DFT results

HSE06 gives bismuth on the aluminum site in B3 aluminum phosphide a ZPL energy for hole capture by the 0 charge state of 1.33 eV, a lattice relaxation energy for hole capture by the 0 charge state of 0.23 eV, a mean phonon energy ħω for hole capture at q = 0 of 43 meV, a classical barrier for nonradiative hole capture in charge state 0 of 1.32 eV, a vertical emission energy for radiative hole capture by the 0 state of 1.10 eV and a PL band width W(300 K) for hole capture by the 0 state of 0.28 eV.
transition-state theory on rev-vdW-DF2//r²SCAN+rVV10 gives the reaction Y-O-H* + ZnEt2 → Y-O-ZnEt* + C2H6 (next cycle's ligand exchange; following O-H* + YCp3 → O-Y(C5H5)2* + CpH and then O-Y(C5H5)2* + H2O → O-Y(C5H5)(OH)* + CpH and then O-Y(C5H5)(OH)* + H2O → O-Y(OH)2* + CpH; the grafted Y is bonded to three O and one OH of the surface) on hydroxylated α-cristobalite SiO2(101) (single silanols, 4.9 OH/nm²) (slab area 1.63 nm² per cell) (remark: r2SCAN+rVV10 missed its lab check on barriers; a surface group had already gained or lost an atom, unlike in the equation; the reference surface relaxed to a lower form; the starting fragment isn't quite the equation's) a log10 surface reaction rate constant (s⁻¹, from the adsorbed state, 300 °C) of 3.6 and a log10 surface reaction rate constant (s⁻¹, from the adsorbed state, 400 °C) of 5.1.
HSE06-D3(BJ)//r²SCAN+rVV10 predicts that the reaction O-H* + InCp → O-In* + CpH (first ligand exchange) on hydroxylated monoclinic HfO2(-111), with 2.3 terminal OH and 2.3 bridging OH per nm² (slab area 1.31 nm² per cell) (remark: other bonds change too) has a calculated E_LUMO − E_HOMO of the thin slab after the step (surface states counted, any volatile product removed) of 4.48 eV, a position of the slab's highest filled level on the vacuum scale following the reaction and release of any volatile product of -6.40 eV and an E_LUMO of the reacted slab vs. vacuum (any gas-phase product removed) of -1.92 eV.
r2SCAN predicts that a C dangling bond with three Si neighbors and an added F atom near the polar 4H-SiC/SiO2 interface in model 2 (1.0 Å inside 4H-SiC from interface 2, SiO2/4H-SiC on the (000-1) C face) (remark: one site in one model; the site was built around H, so may be tight; a lower structure may be missing; not checked against measurements) has a reaction energy ΔE for passivation with F2 molecules as the atom reservoir (ΔE < 0 if exothermic, E_F at midgap in 4H-SiC) of -2.61 eV and a HF-based passivation reaction energy with 1/2 H2 by-product (negative if exothermic), Fermi energy at mid-gap of 4H-SiC of 0.21 eV.
DD-PBE0 on HSE06 geometries gives a defect pair of fluorine on the oxygen site and niobium on the zirconium site in baddeleyite (zirconia) (charge +1, spin 1/2, on the O site with 3 Zr at a mean 2.09 Å, about C1 symmetry, nucleus: Zr with 7 O at 2.05 to 2.26 Å, 3.4 Å from the atom with the most spin) (remark: hardly checked against measurements for such a metal; the isotropic part lacks core polarization) an anisotropic component (A∥ − A_iso)/2 of the ⁹¹Zr hyperfine tensor of -0.63 MHz.
RPBE on r²SCAN geometries gives manganese impurity atoms dissolved in hexagonal molybdenum phosphide (#187) (chemical-potential range limited by precipitation of the pure elements or by vacancies forming spontaneously, without other compounds as competing phases) (remark: not checked against measurements) an equilibrium interstitial diffusion activation energy Q in the Mo-rich limit, measured from its lowest-energy site of 4.08 eV and an equilibrium interstitial diffusion activation energy Q in the P-rich limit, measured from its lowest-energy site of 5.33 eV.
RPBE ΔSCF on r²SCAN+rVV10 geometries predicts that a C atom (bonded to 3 H and N; one of 3 alike) of intact adsorbed NMe3 on adsorbate-free cubic-phase TaN(100) with structural distortion (coverage 0.65 × 10¹⁴ cm⁻²) (remark: not checked against measurements; the thin slab distorts; the surface is metastable, as it has a lower form; the slab is probably too thin, so it may be 0.4 eV off; the hole is probably overscreened in this small cell) has a core-level C 1s binding-energy shift (relative to C bonded to 3 H and N in gaseous NMe3, after adding the adsorbate-free surface's work function) of -1.30 eV.
HISS predicts that carbon on the oxygen site in rutile tin dioxide (#136) (spin magnetic moments of 0 and 1 μB in charge states 0 and -1, respectively) (remark: one charge is never the lowest (negative U); a lower electronic state was found; such barriers missed their lab check, and real ones can be far lower) has a classical activation energy for electron capture at charge 0, from the CC diagram of 0.04 eV, a nonradiative electron capture barrier in the Marcus approximation, charge state 0 before capture of 0.04 eV, a classical barrier for hole capture at charge state -1 (configuration-coordinate diagram) of 1.03 eV and a Marcus hole-capture barrier, q = -1 of 0.95 eV.
RPBE//rev-vdW-DF2 predicts that SiH3N(CH3)2(ads) → SiH2N(CH3)2(ads) + H(ads) on CoSi2(111) (Si termination, Co precoverage 5.4 nm⁻²) (cell cross-section 1.12 nm^2) (remark: the clean surface was searched harder than the layer; no saddle was found on the path; it binds differently on the clean surface; the clean surface's value is doubtful) has an E_top − E_top(clean surface) for the proposed reaction path, both vs. gas phase of -2.26 eV.
r²SCAN-D4//ωB97X-D3(BJ) gives the bimolecular gas-phase abstraction step H + W(CH3)6 → W(CH2)(CH3)5 + H2 (remark: the same calculation in ωB97M-V missed its lab check on activation energies) a doublet TS enthalpy relative to isolated reactants (T = 298 K) of -7.3 kJ/mol.
rev-vdW-DF2 gives PtO(MeCp) adsorbed on Pt(111) (remark: this method missed its lab check; an adsorbate's ring lies on the surface, and has nearly left its metal) a formation energy (reference phases: Pt(s), CH4(g), H2O(g), H2(g)) of 6.78 eV.
HSE06 on r²SCAN geometries gives interstitial Na at the threading edge (a-type) dislocation in SiC (P63mc) (4H polytype, Burgers vector 1/3⟨11-20⟩, line along [0001], glide plane (1-100), lowest core structure found, one defect per 10.1 Å of line) (remark: the same calculation in r2SCAN missed its lab check in Si; the clean core has a lower form, which was corrected for; may not be converged with the cell's size; a better reconstructed core would probably bind less) a segregation energy from the bulk (charge state +1) to the dislocation core (charge state -1), Fermi level at mid-gap, sign chosen so that positive means attraction of 5.74 eV and a defect–dislocation binding energy for q = +1, positive for attraction of 5.32 eV.